Calculated properties

| Compound | Theory | Remark | Result |
|---|---|---|---|
| CH₃NH₂ on Al/Sc-terminated Al₃Sc(111) | rev-vdW-DF2 | - | shortest bond from adsorbate N to surface Sc 2.36 Å; C-H bond length within the adsorbate 1.10 Å; C-N bond length within the adsorbate 1.48 Å; N-H bond length within the adsorbate 1.03 Å |
| CH₃NC(CH₃)N(ads) on the mixed Sc–Si termination of ScSi(010) (unit cell edges c < a < b) | rev-vdW-DF2 | the program warned about an electronic state | shortest bond from adsorbate N to surface Sc 1.97 Å; shortest bond from adsorbate C to surface Sc 2.72 Å; longest C-N bond length within the adsorbate 1.45 Å; C-C bond length within the adsorbate 1.51 Å |